Computed values

| Crystal | Symmetry | System | Theory | Remark | Result |
|---|---|---|---|---|---|
| Ni5Ga4Al | P4/mmm | (110) surface, 8.2 Å film | PBEsol | doubtful | near-Fermi-level density of states (DOS, window half-width ≈ 0.2 eV) 0.582 states/eV per atom |
| IrMnTaTi | F-43m, No. 216 | - | rMS-RPBEl | - | near-Fermi-level density of states (DOS, window half-width ≈ 0.2 eV) 0.845 states/eV per atom; mean magnitude of the group velocity on the Fermi surface 3.115 10⁵ m/s |
| Pd4La2P3 | I-4m2, No. 119 | (100)-oriented surface, 4.2 Å film | HSE06 | - | near-Fermi-level density of states (DOS, window half-width ≈ 0.2 eV) 0.428 states/eV per atom |
| AlAgZr | Cmcm, No. 63 | - | HISS | - | near-Fermi-level density of states (DOS, window half-width ≈ 0.2 eV) 0.343 states/eV per atom |